Calculated properties

CdMgS$_3$Zn [Cc]; OFR2 (remark: doubtful: it includes the strain energy of another functional's geometry); CdZn$_2$S$_3$–CdMg$_2$S$_3$ mixing energy (Cc endmembers as reference) 3.360 meV/atom
Cd2MgZn3S6 [P1]; DFT-LDA (remark: doubtful: it includes the strain energy of another functional's geometry); CdZn$_2$S$_3$–CdMg$_2$S$_3$ mixing energy (Cc endmembers as reference) 4.899 meV/atom
Cd$_2$Mg$_3$S$_6$Zn [P1]; DFT-LDA (remark: doubtful: it includes the strain energy of another functional's geometry); CdZn$_2$S$_3$–CdMg$_2$S$_3$ mixing energy (Cc endmembers as reference) 3.842 meV/atom